Simulation summary

* CuAuAgIn2 (space group P3m1): r²SCAN mean atomic volume 19.6 Å³ per atom
* monoclinic InGa3TeSe3 (space group Cm): rVV10 mean atomic volume 28.6 Å³ per atom
* W2Cu5Pt7Ni2 (space group I-42m): MACE-MPA-0 (machine-learned potential) mean atomic volume 13.9 Å³ per atom
* Ta6PdPt (space group Pm-3): r²SCAN mean atomic volume 17.3 Å³ per atom